SrPtAl₄ (space group No. 63) was studied in r2SCAN, where its PDOS(E_F) of strontium 4d orbitals per eV per atom of Sr equals 0.32, its PDOS(E_F) of platinum 5d orbitals per eV per atom of Pt equals 0.12 and its PDOS(E_F) of aluminum 3p orbitals per eV per atom of Al equals 0.24.

Na₂CrMoO₄ (space group No. 10) was studied in r2SCAN+U, where its nearest-neighbour bond length d(Cr–O) equals 2.03 Å, its nearest-neighbour bond length d(Mo–O) equals 2.14 Å and its nearest-neighbour bond length d(Na–O) equals 2.32 Å.

C₁₈H₁₄O₃ (space group No. 2) was studied in HSE06, where its theoretical lowest direct bandgap equals 1.91 eV and its theoretical SOC-corrected band gap equals 1.84 eV.

Mn₃Fe (space group No. 11) was studied in r2SCAN, where its V/N equals 13.1 Å³/atom.